r2SCAN+rVV10 run on wurtzite GaN with Mg on 4.17% of the cation sites and Si on 4.17% of the cation sites, stress-free, one quasi-random Ga44Mg2Si2N48 cell finished: effective coordination number of Ga = 4.0, mean bond length of Ga = 1.943 Å, effective coordination number of Mg = 4.0, mean bond length of Mg = 2.034 Å, effective coordination number of Si = 4.0, mean bond length of Si = 1.776 Å
r2SCAN+rVV10 run on (Li, P)-codoped w-GaN with Li on 4.17% and P on 4.17% of cation sites, fully relaxed Ga44Li2P2N48 supercell, one special quasi-random structure finished: effective coordination number of Ga = 3.9, mean bond length of Ga = 1.938 Å, effective coordination number of Li = 3.9, mean bond length of Li = 2.018 Å, effective coordination number of P = 4.0, mean bond length of P = 1.687 Å
r2SCAN+rVV10 run on wurtzite GaN with Er on 8.33% of the cation sites, stress-free, one quasi-random Ga44Er4N48 cell finished: effective coordination number of Ga = 4.0, mean bond length of Ga = 1.951 Å, effective coordination number of Er = 4.0, mean bond length of Er = 2.182 Å, effective coordination number of N = 3.9, mean bond length of N = 1.960 Å
r2SCAN+rVV10 run on layered h-GaN (constrained flat) doped with 2.08 cat.% Be and with O on 2.08% of the anion sites, fully relaxed Ga47BeN47O supercell, one special quasi-random structure finished: effective coordination number of Ga = 3.5, mean bond length of Ga = 1.930 Å, effective coordination number of Be = 3.0, mean bond length of Be = 1.712 Å, effective coordination number of N = 3.4, mean bond length of N = 1.924 Å
r2SCAN+rVV10 run on GaN with 41.7% cation-site Sc doping in the layered-hexagonal (h-BN-type) phase, layers held planar, on a wurtzite-phase (0001) template at +1% epitaxial strain, single quasirandom Ga28Sc20N48 supercell finished: effective coordination number of Ga = 3.3, mean bond length of Ga = 1.911 Å, effective coordination number of Sc = 4.3, mean bond length of Sc = 2.073 Å, effective coordination number of N = 3.6, mean bond length of N = 1.969 Å
r2SCAN+rVV10 run on zb-GaN:Zn,Ti with Zn on 25% and Ti on 25% of cation sites, fully relaxed Ga24Zn12Ti12N48 supercell, one special quasi-random structure finished: effective coordination number of Ga = 3.9, mean bond length of Ga = 1.945 Å, effective coordination number of Ti = 3.9, mean bond length of Ti = 1.922 Å, effective coordination number of Zn = 3.9, mean bond length of Zn = 2.020 Å
r2SCAN+rVV10 run on P21/c monoclinic Hf0.5Zr0.5O2 with 3.12% Gd and 3.12% Ga cation-site substitution and 1.56% compensating O-site vacancies, fully relaxed Hf15Zr15GdGaO63 supercell, one special quasi-random structure finished: effective coordination number of Ga = 4.6, mean bond length of Ga = 1.965 Å, effective coordination number of O = 3.4, mean bond length of O = 2.130 Å
r2SCAN+rVV10 run on GaN with 8.33% cation-site Lu doping in the layered-hexagonal (h-BN-type) phase, layers held planar, on a wurtzite-phase (0001) template at 0% epitaxial strain, single quasirandom Ga44Lu4N48 supercell finished: effective coordination number of Ga = 3.1, mean bond length of Ga = 1.849 Å, effective coordination number of Lu = 4.3, mean bond length of Lu = 2.132 Å, effective coordination number of N = 3.0, mean bond length of N = 1.857 Å
r2SCAN+rVV10 run on Ga-doped wurtzite AlN with Ga on 83.3% of cation sites, fully relaxed Ga40Al8N48 supercell, one special quasi-random structure finished: effective coordination number of Ga = 4.0, mean bond length of Ga = 1.943 Å, effective coordination number of Al = 4.0, mean bond length of Al = 1.894 Å, effective coordination number of N = 4.0, mean bond length of N = 1.934 Å
r2SCAN+rVV10 run on h-BN-like bulk GaN (layers kept flat) with 6.25% of the cations replaced by Be and 2.08% of the N atoms removed for charge compensation, fully relaxed Ga45Be3N47 supercell, one special quasi-random structure finished: effective coordination number of Ga = 3.6, mean bond length of Ga = 1.940 Å, effective coordination number of Be = 3.0, mean bond length of Be = 1.732 Å, effective coordination number of N = 3.5, mean bond length of N = 1.919 Å
r2SCAN+rVV10 run on monoclinic (P21/c) Hf0.5Zr0.5O2 with La on 6.25% of the cation sites, Ga on 6.25% of the cation sites and compensating vacancies on 3.12% of the O sites, stress-free, one quasi-random Hf14Zr14La2Ga2O62 cell finished: effective coordination number of Ga = 4.6, mean bond length of Ga = 1.961 Å, effective coordination number of O = 3.3, mean bond length of O = 2.126 Å
r2SCAN+rVV10 run on GaN with 8.33% cation-site In doping in the layered-hexagonal (h-BN-type) phase, layers held planar, fully relaxed Ga44In4N48 supercell, one special quasi-random structure finished: effective coordination number of Ga = 3.5, mean bond length of Ga = 1.938 Å, effective coordination number of In = 4.3, mean bond length of In = 2.141 Å, effective coordination number of N = 3.4, mean bond length of N = 1.947 Å
r2SCAN+rVV10 run on (Li, Si)-codoped w-GaN with Li on 4.17% and Si on 8.33% of cation sites, fully relaxed Ga42Si4Li2N48 supercell, one special quasi-random structure finished: effective coordination number of Ga = 3.9, mean bond length of Ga = 1.939 Å, effective coordination number of Si = 4.0, mean bond length of Si = 1.773 Å, effective coordination number of Li = 3.8, mean bond length of Li = 1.996 Å
r2SCAN+rVV10 run on B-doped wurtzite GaN with B on 4.17% of cation sites, (0001)-oriented film at +3% biaxial strain, single Ga46B2N48 special quasirandom structure finished: effective coordination number of Ga = 4.0, mean bond length of Ga = 1.971 Å, effective coordination number of B = 4.0, mean bond length of B = 1.681 Å, effective coordination number of N = 3.8, mean bond length of N = 1.945 Å
r2SCAN+rVV10 run on (Ca, Ge)-codoped w-GaN with Ca on 8.33% and Ge on 8.33% of cation sites, fully relaxed Ga40Ca4Ge4N48 supercell, one special quasi-random structure finished: effective coordination number of Ga = 3.9, mean bond length of Ga = 1.946 Å, effective coordination number of Ca = 4.0, mean bond length of Ca = 2.238 Å, effective coordination number of Ge = 3.9, mean bond length of Ge = 1.891 Å
r2SCAN+rVV10 run on Gd-doped wurtzite GaN with Gd on 33.3% of cation sites, (0001)-oriented film at +1% biaxial strain, single Ga32Gd16N48 special quasirandom structure finished: effective coordination number of Ga = 3.9, mean bond length of Ga = 1.982 Å, effective coordination number of Gd = 4.1, mean bond length of Gd = 2.271 Å, effective coordination number of N = 3.5, mean bond length of N = 2.030 Å
r2SCAN+rVV10 run on wurtzite GaN with Mg on 16.7% of the cation sites and Ti on 16.7% of the cation sites, (0001) film at -2% biaxial strain, one quasi-random Ga32Mg8Ti8N48 cell finished: effective coordination number of Ga = 3.9, mean bond length of Ga = 1.931 Å, effective coordination number of Mg = 3.9, mean bond length of Mg = 2.029 Å, effective coordination number of Ti = 3.9, mean bond length of Ti = 1.911 Å
r2SCAN+rVV10 run on Sc-doped wurtzite GaN with Sc on 33.3% of cation sites, (0001)-oriented film at 0% biaxial strain, single Ga32Sc16N48 special quasirandom structure finished: effective coordination number of Ga = 4.0, mean bond length of Ga = 1.960 Å, effective coordination number of Sc = 4.0, mean bond length of Sc = 2.076 Å, effective coordination number of N = 3.9, mean bond length of N = 1.991 Å
r2SCAN+rVV10 run on Mg-substituted wurtzite GaN, 6.25% on cation sites, with 2.08% of N sites vacant to compensate, fully relaxed Ga45Mg3N47 supercell, one special quasi-random structure finished: effective coordination number of Ga = 3.9, mean bond length of Ga = 1.941 Å, effective coordination number of Mg = 3.6, mean bond length of Mg = 2.019 Å, effective coordination number of N = 4.0, mean bond length of N = 1.945 Å
r2SCAN+rVV10 run on zb-GaN:Ca,Ti with Ca on 25% and Ti on 25% of cation sites, fully relaxed Ga24Ca12Ti12N48 supercell, one special quasi-random structure finished: effective coordination number of Ga = 3.9, mean bond length of Ga = 1.966 Å, effective coordination number of Ti = 3.8, mean bond length of Ti = 1.926 Å, effective coordination number of Ca = 3.9, mean bond length of Ca = 2.276 Å
r2SCAN+rVV10 run on (Be, Ti)-codoped w-GaN with Be on 4.17% and Ti on 4.17% of cation sites, fully relaxed Ga44Be2Ti2N48 supercell, one special quasi-random structure finished: effective coordination number of Ga = 4.0, mean bond length of Ga = 1.943 Å, effective coordination number of Be = 3.9, mean bond length of Be = 1.817 Å, effective coordination number of Ti = 4.0, mean bond length of Ti = 1.924 Å
r2SCAN+rVV10 run on polar orthorhombic (Pca21) Hf0.5Zr0.5O2 with Ga on 6.25% of the cation sites and compensating vacancies on 1.56% of the O sites, (001) film at -1% biaxial strain, one quasi-random Hf15Zr15Ga2O63 cell finished: effective coordination number of Ga = 5.1, mean bond length of Ga = 1.968 Å, effective coordination number of Hf = 6.7, mean bond length of Hf = 2.122 Å, effective coordination number of Zr = 6.6, mean bond length of Zr = 2.130 Å
r2SCAN+rVV10 run on GaN in the NaCl (B1) structure containing 4.17% zinc and 4.17% hafnium on the metal sites, fully relaxed Ga44Zn2Hf2N48 supercell, one special quasi-random structure finished: effective coordination number of Ga = 5.9, mean bond length of Ga = 2.108 Å, effective coordination number of Hf = 6.0, mean bond length of Hf = 2.169 Å, effective coordination number of Zn = 6.0, mean bond length of Zn = 2.194 Å
r2SCAN+rVV10 run on layered hexagonal GaN alloyed with Mg and Ti (12.5% and 12.5% of the cation sublattice, respectively), flat layers imposed, fully relaxed Ga36Mg6Ti6N48 supercell, one special quasi-random structure finished: effective coordination number of Ga = 3.8, mean bond length of Ga = 1.966 Å, effective coordination number of Ti = 4.2, mean bond length of Ti = 1.972 Å, effective coordination number of Mg = 4.4, mean bond length of Mg = 2.087 Å
r2SCAN+rVV10 run on layered hexagonal GaN alloyed with Zn and Ta (8.33% and 4.17% of the cation sublattice, respectively), flat layers imposed, fully relaxed Ga42Zn4Ta2N48 supercell, one special quasi-random structure finished: effective coordination number of Ga = 3.5, mean bond length of Ga = 1.938 Å, effective coordination number of Zn = 3.3, mean bond length of Zn = 1.991 Å, effective coordination number of Ta = 4.2, mean bond length of Ta = 1.982 Å
r2SCAN+rVV10 run on layered hexagonal (held flat) GaN with Sb on 8.33% of the cation sites, stress-free, one quasi-random Ga44Sb4N48 cell finished: effective coordination number of Ga = 3.6, mean bond length of Ga = 1.952 Å, effective coordination number of Sb = 3.7, mean bond length of Sb = 2.184 Å, effective coordination number of N = 3.5, mean bond length of N = 1.958 Å
r2SCAN+rVV10 run on zinc-blende-type GaN alloyed with Nd at a cation fraction of 8.33%, fully relaxed Ga44Nd4N48 supercell, one special quasi-random structure finished: effective coordination number of Ga = 4.0, mean bond length of Ga = 1.954 Å, effective coordination number of Nd = 4.0, mean bond length of Nd = 2.281 Å, effective coordination number of N = 3.8, mean bond length of N = 1.961 Å
r2SCAN+rVV10 run on (Ca, Si)-codoped w-GaN with Ca on 8.33% and Si on 8.33% of cation sites, (0001)-oriented film at -2% biaxial strain, single Ga40Ca4Si4N48 special quasirandom structure finished: effective coordination number of Ga = 3.9, mean bond length of Ga = 1.927 Å, effective coordination number of Ca = 4.0, mean bond length of Ca = 2.213 Å, effective coordination number of Si = 3.9, mean bond length of Si = 1.776 Å
r2SCAN+rVV10 run on Lu-doped rocksalt Ga0.75Sc0.25N with 8.33% of the cation sites substituted, fully relaxed Ga32Sc12Lu4N48 supercell, one special quasi-random structure finished: effective coordination number of Ga = 5.9, mean bond length of Ga = 2.139 Å, effective coordination number of Sc = 5.9, mean bond length of Sc = 2.201 Å, effective coordination number of Lu = 5.9, mean bond length of Lu = 2.252 Å
r2SCAN+rVV10 run on gallium-doped ZrO2 in the polar Pca2_1 phase, Ga on 6.25% of cation sites with compensating V_O on 1.56% of O sites, (001)-oriented film at +3% biaxial strain, single Zr30Ga2O63 special quasirandom structure (remark: the polar phase is strongly distorted) finished: effective coordination number of Ga = 4.4, mean bond length of Ga = 1.933 Å, effective coordination number of Zr = 6.2, mean bond length of Zr = 2.144 Å, effective coordination number of O = 3.1, mean bond length of O = 2.131 Å
r2SCAN+rVV10 run on P42/nmc-phase ZrO2 with 6.25% Ga and 6.25% Sc cation substitution, compensated by vacancies on 3.12% of the O sites, fully relaxed Zr28Ga2Sc2O62 supercell, one special quasi-random structure finished: effective coordination number of Ga = 4.0, mean bond length of Ga = 1.894 Å, effective coordination number of Zr = 6.8, mean bond length of Zr = 2.155 Å, effective coordination number of Sc = 6.6, mean bond length of Sc = 2.164 Å
r2SCAN+rVV10 run on zinc blende Ga0.75Sc0.25N with compensating vacancies on 2.08% of the cation sites and compensating vacancies on 2.08% of the N sites, stress-free, one quasi-random Ga35Sc12N47 cell finished: effective coordination number of Ga = 3.9, mean bond length of Ga = 1.950 Å, effective coordination number of Sc = 3.9, mean bond length of Sc = 2.068 Å, effective coordination number of N = 3.8, mean bond length of N = 1.974 Å